Simulation summary

crystal, symmetry, case, method, remark, result, measured
FeIr7, I4/mmm, "Mn substituting for Fe, 1 in 4", DFT (r2SCAN), doubtful: it includes the strain energy of another functional's geometry, substitution energy E_sub -0.7 eV, -
SnZnCo, #40, -, DFT (PBEsol), -, B0 105 GPa, -
beta-tellurium monoiodide, #12, "Sb-on-Te substitution (5-fold site), 1 of 12 replaced", r2SCAN+D3(BJ), -, substitution energy E_sub 0.3 eV, -
TiZrThO6, #8, -, DFT (PBEsol), -, volume per atom 14 Å³ per atom, -
ordered HfS0.8Se1.2, #2, "As-on-S substitution (site 2 of 2), 1 of 8 replaced", HSE06+D3(BJ), doubtful: it includes the strain energy of another functional's geometry, substitution energy E_sub 3.1 eV, -
AlGa3InSb5, #8, "(010) facet, 8.8 Å thick film", GAM, doubtful: it includes the strain energy of another functional's geometry, surface energy per unit area 0.4 J/m2, -
Pt3MgO8, #166, "atomically thin sheet, 2 layers thick", HSE06+D3(BJ), doubtful, work function Φ 8.1 eV, -
lithium tetrahydroborate (LiBH4), #40, -, hybrid DFT (HSE06), -, theoretical widest band gap in the vicinity of the Fermi level 6.529 eV; theoretical HOMO-LUMO gap 6.529 eV, -
A15 Nb3Ge, Pm-3n, "Ir substituting for Ge, 25% Ir", DFT (r2SCAN), -, a 5.143 Å; mean dopant-site bond length (CN = 12) 2.898 Å; ΔV/V (per-atom volumes) -0.228 %, -
NiAs-type aluminum arsenide, #194, "Si-on-Al substitution, 1 of 18 replaced", MACE-MPA-0 (machine-learned potential), -, substitution energy E_sub 0.9 eV, -
Pt6Ni2Sr4Si3Ge5, #42, -, MACE-MPA-0 (machine-learned potential), -, formation enthalpy -0.8 eV/atom, -
CdCuCsSe2, #67, -, hybrid DFT (HSE06), -, Hill shear modulus 6.97 GPa; modulus of elasticity (Hill average) 18.43 GPa; VRH Poisson's ratio 0.322; longitudinal acoustic velocity (polycrystalline average) 2.299 km s⁻¹; aggregate shear-wave velocity VS 1.179 km s⁻¹; ΘD (elastic) 125.3 K, -
U2N3, P-3m1, "(0001) surface, 11.3 Å film", MS1, doubtful: it includes the strain energy of another functional's geometry, surface energy per unit area 1.1 J/m2, -
silver indium telluride (AgInTe2), #33, "(010) facet, 4.5 Å thick film", hybrid DFT (HSE06), -, theoretical smallest direct gap 2.513 eV, "bulk AgInTe2 (I-42d): smallest direct gap = 1.12 eV (300 K, absorption)"
Cd3Mg2SSe4, #44, "neutral vacant Cd site (next to 1 S and 3 Se), 30-atom host supercell", MGGAC, -, net spin magnetization integrated over the cell 1.999 μB; largest local magnetic moment (spin contribution) 0.340 μB, -
AgAuSr, #62, "La-on-Sr substitution, 1 of 8 replaced", hybrid DFT (HSE06), -, density of electronic states g(E) within roughly 0.4 eV on either side of the Fermi level 0.349 states/eV per atom, -
Sc2TiMnSi2, P-4m2, -, PET-OMat-S (machine-learned potential), -, lowest ω_opt(Γ) (< 0 if imaginary) 159.5 cm⁻¹, -
BiScO3, #62, "(100) facet, 5.8 Å thick film", SOGGA, -, electron affinity 2.9 eV, -
CsFeCl4, Pnma, "neutral Cl interstitial, 24-atom cell", DFT (PBEsol), -, net spin magnetization integrated over the cell 19 μB; largest local magnetic moment (spin contribution) 3.684 μB, -
RuMoNbC, #187, "(11-20) facet, 6.0 Å thick film", DFT (PBEsol), -, work function Φ 4.1 eV, -
Pt5SnSb, P4/mmm, "Bi substituting for Sb, 1 in 4", DFT-LDA, -, substitution energy E_sub 1.0 eV, -
CuScBaTe3, #11, -, SevenNet-l3i5+D3(BJ) (machine-learned potential), -, B0 33 GPa, -
Hf3ZrO8, Pm, "N substituting for O (site 2 of 8), 1 in 16", DD-RSH-CAM, doubtful, theoretical widest band gap in the vicinity of the Fermi level 3.486 eV, -
Si11C, #115, -, DFT (PBEsol), -, density of electronic states g(E) within roughly 0.4 eV on either side of the Fermi level 0.076 states/eV per atom, -
TlAgO2, #166, -, r2SCAN+D4, -, theoretical band gap 0.0 eV, -
Tl3La5, #140, -, DFT (r2SCAN), -, formation enthalpy -0.5 eV/atom, -
La2Cu2GeSn, P-6m2, -, DFT (PBEsol), -, formation enthalpy -0.6 eV/atom, -
PbCdK2O4, #10, "neutral vacant K site (site 1 of 2), 32-atom supercell, referenced to the pure elements", MS-B86bl, doubtful: it includes the strain energy of another functional's geometry, defect formation energy 2.7 eV, -
quadruple perovskite V4Pd3CaO12, -, "Ga-on-vanadium substitution, 1 of 8 replaced", DFT (PBEsol), -, density of electronic states g(E) within roughly 0.4 eV on either side of the Fermi level 0.466 states/eV per atom; spin polarisation in the vicinity of the Fermi level 41.28 %; net spin magnetization integrated over the cell 5.752 μB; largest local magnetic moment (spin contribution) 0.803 μB, -
Sr3Al2Sn2, Immm, -, PET-OMat-S (machine-learned potential), -, formation enthalpy -0.5 eV/atom, -
Au3AgK4C8, #69, -, hybrid DFT (HSE06), -, electron effective mass 0.41 mₑ, -
Cu2Pd3, #123, "(101) facet, 10.8 Å thick film", optB88-vdW, doubtful, density of electronic states g(E) within roughly 0.2 eV on either side of the Fermi level 0.886 states/eV per atom, -